Calculated properties

| Formula | Space group | Case | Method | Remark | Result |
|---|---|---|---|---|---|
| ferroelectric orthorhombic HfO₂ | - | hafnium–oxygen divacancy (VHf–VO) | DFT-HSE06 | the host may rearrange around v_Hf–v_O(0) | transition level above valence band (0/-2) 1.49 eV; transition level below conduction band (0/-2) 4.60 eV |
| In₂O₃ | Pbcn | O-site S (SO), 8d site (0.15, 0.39, 0.4) | r²SCAN with HSE06 band edges | further charges may be stable | transition level above valence band (+4/0) 1.36 eV; transition level below conduction band (+4/0) 1.12 eV |
| BaCuScTe2Se | Cmcm | Ba vacancy | r²SCAN+rVV10 with HSE06 band edges | - | transition level above valence band (0/-1) 0.01 eV; transition level below conduction band (0/-1) 1.00 eV; transition level above valence band (-1/-2) 0.06 eV; transition level below conduction band (-1/-2) 0.96 eV |
| Y₄C₇ | P2₁/c | C-site P (PC), at (0, 0, 0), Wyckoff 2a | DFT-HSE06 | - | transition level above valence band (+1/0) 0.32 eV; transition level below conduction band (+1/0) 0.00 eV |
| Li₃SbO₄ | P2/c | missing Li atom (VLi), crystallographic site 2f, (x, y, z) = (0.5, 0.89, 0.25) | r²SCAN with HSE06 band edges | further charges may be stable | transition level above valence band (0/-1) 1.67 eV; transition level below conduction band (0/-1) 3.48 eV |
| monoclinic ZrO₂ | P2₁/c | complex formed by interstitial F and interstitial H (Fᵢ–Hᵢ) | DFT-r2SCAN | F_i–H_i can rearrange into a lower defect | transition level above valence band (+1/0) 0.36 eV; transition level above valence band (0/-2) 3.55 eV |
| Y₃ScO₆ | Ia3̄ | Sc-site Ni (NiSc) | DFT-HSE06 | - | transition level above valence band (+3/+1) 0.24 eV; transition level below conduction band (+3/+1) 5.13 eV; transition level above valence band (+1/0) 0.91 eV; transition level below conduction band (+1/0) 4.45 eV; transition level above valence band (0/-1) 1.21 eV; transition level below conduction band (0/-1) 4.16 eV |
| orthorhombic ZnGeN₂ | - | Zn-site Li (LiZn) | DD-RSH-CAM | further charges may be stable | transition level above valence band (0/-1) 0.88 eV; transition level below conduction band (0/-1) 2.88 eV |